Simulation summary

formula & symmetry & system & method & remark & electron band mass [m0] \\
\hline
Cu$_{2}$ScGaO$_{4}$ (copper scandium gallium oxide) & P-3m1 & - & GGA-PBE & - & 0.46 \\
Br2 Lu1 O2 Sc1 & P4mm & - & GGA-PBEsol & - & 2.13 \\
Be3ZnO4 & Amm2 & +2.25% uniaxial strain along [010] & r²SCAN & - & 0.47 \\
NaLiSe$_{2}$ (sodium lithium selenide) & P3m1 & - & r²SCAN & - & 0.32 \\
HgZn$_{7}$Te$_{8}$ (mercury zinc telluride) & Pm & +1.5% biaxial strain in the (010) plane & GGA-PBEsol & - & 0.06 \\
Hf3 S4 Se2 & - & freestanding sheet, +0.75% biaxial strain in its plane & GGA-PBE & doubtful & 0.42 \\
perovskite KZnF3 & Pm-3m & -2.25% uniaxial strain along [001], other dimensions held & r²SCAN & - & 0.46 \\
Ga2BAl3N6 & P31m & +1% biaxial strain in the (0001) plane & GGA-PBEsol & - & 0.29 \\